DFT results

Q: What does N12 give for cubic Zr3AlC (Pm-3m)?
A: The E_form is -0.6 eV per atom.